| compound | method | remark | result |
|---|---|---|---|
| amorphous C54Si46 at 2.651 g/cm³ | r²SCAN+rVV10 | a learned potential made the glass | Young's modulus E 260 GPa; avg. bond length 1.902 angstrom; energy of formation from the elements 0.269 eV per atom; P -11 GPa |
| amorphous Si86N14 at 2.564 g/cm³ | r²SCAN+rVV10 | a learned potential made the glass | Young's modulus E 139 GPa; average number of nearest neighbors per atom 3.89; avg. bond length 2.217 angstrom; energy of formation from the elements 0.00867 eV per atom; P 2.8 GPa |
| amorphous As5Te75Se20 | r²SCAN+rVV10 | a learned potential made the glass | Young's modulus E 17.3 GPa; average number of nearest neighbors per atom 2.25; avg. bond length 2.732 angstrom; energy of formation from the elements 0.109 eV per atom |
| glassy SiC0.205 (2.324 g/cm3) | r²SCAN+rVV10 | a learned potential made the glass | Young's modulus E 130 GPa; avg. bond length 2.230 angstrom; energy of formation from the elements 0.259 eV per atom; P -3.9 GPa |
| amorphous Si54B34C12 at 2.315 g/cm³ | r²SCAN+rVV10 | a learned potential made the glass | Young's modulus E 147 GPa; avg. bond length 2.061 angstrom; energy of formation from the elements 0.356 eV per atom; P -4.6 GPa |